Computed values

crystal & space group & functional & remark & net magnetization [μB/atom] \\
\hline
Ni1 P1 S3 & C2/m & DFT-LDA & in its own antiferromagnetic order & 0.0 \\